First-principles data

Q: What does vdW-DF3-opt2 give for PdSeS (space group P21/c)?
A: The calculated density is 5.93 g/cm^3 and the formation energy with respect to competing phases is 39 meV per atom.